DFT results

At the DFT (r2SCAN) level, cubic FeBe5 in F-43m shows an electrons per atom (filled shells, Fe 3d) of 6.7 and a band centre from the Fermi level (filled shells, Fe 3d) of -2.40 eV.
According to r²SCAN+U shifted to the HSE06 gap, orthorhombic Y3UO7 in Cmcm has an onset of direct absorption at 1 per μm of 3.88 eV, a computed onset above band gap of 0.35 eV, an onset of direct absorption at 10 per μm of 5.41 eV, a direct absorption at 589 nm of 0.00 per μm and an efficiency of an ideal solar cell 0.5 μm thick by direct absorption of 0.3 %.
According to DFT (r2SCAN), orthorhombic ZrRhPdCu in Pmmm has a formation energy of -0.66 eV/atom.
At the DFT (r2SCAN) level, tetragonal La2Rh4PdGe3 in P-4m2 shows a states at the Fermi level of 0.45 per eV per atom.